First-principles data

BEEF-vdW run on AgB [R-3m] (remark: doubtful) finished: average Fermi velocity = 8.577 10⁵ m/s
LDA+SOC run on InPt2Mg [P4/mmm] (remark: doubtful) finished: average Fermi velocity = 8.930 10⁵ m/s
GGA-PBEsol run on PdMoZr2 [Fm-3m] (remark: doubtful) finished: average Fermi velocity = 4.098 10⁵ m/s
LDA run on NiPtCu2 [Pmmm], cell parameters taken from Ru2PtNi finished: average Fermi velocity = 2.517 10⁵ m/s, largest on-site spin moment = 0.001 μB
GGA-PBEsol run on PdHf [P4/nmm] (remark: doubtful) finished: average Fermi velocity = 2.741 10⁵ m/s
r2SCAN+SOC run on α-tantalum hemicarbide, +1.6% (11-20) biaxial strain, out-of-plane dimension fixed (remark: doubtful) finished: average Fermi velocity = 3.656 10⁵ m/s
AM05 run on PdNiAuIn [Pmmm], -3% biaxial strain in the (001) plane, other dimensions held (remark: doubtful) finished: average Fermi velocity = 4.383 10⁵ m/s
WC run on D022 Ni3V finished: average Fermi velocity = 2.711 10⁵ m/s
PBEsol+SOC run on AgPtSc2 [P4/mmm] finished: average Fermi velocity = 4.803 10⁵ m/s
rVV10 run on GaInAg2 [P4/mmm], cell parameters taken from Mg2InGa (remark: doubtful) finished: average Fermi velocity = 9.802 10⁵ m/s
r²SCAN run on BaCa2Al [P4/mmm], on the lattice of BaCa2Mg finished: average Fermi velocity = 3.441 10⁵ m/s, direction-averaged ωp = 3.670 eV, in-plane Drude plasma frequency = 3.744 eV, c-axis Drude plasma frequency = 3.517 eV, direction-averaged ρλ = 16.98 10⁻¹⁶ Ω m², ab-plane ρ × λ = 17.27 10⁻¹⁶ Ω m²
revTPSS run on NiRuW2 [Pmm2], uniaxial [001] strain of +2%, laterally clamped finished: average Fermi velocity = 3.377 10⁵ m/s
r²SCAN run on GaTiZr2 [P4/mmm], cell parameters taken from Zr2TiSn (remark: doubtful) finished: average Fermi velocity = 2.426 10⁵ m/s
HSE06 run on CaZnSi2 [R-3m] finished: average Fermi velocity = 7.808 10⁵ m/s
GGA-PBEsol run on RhPdYMg [F-43m], cell parameters taken from MgYPdAu finished: average Fermi velocity = 4.656 10⁵ m/s
LDA run on NbHfC2 [R-3m], +3% (11-20) biaxial strain, out-of-plane dimension fixed finished: average Fermi velocity = 6.085 10⁵ m/s, strain energy = 44.40 meV/atom, mean in-plane stress σ∥ (positive = tensile) = 19.32 GPa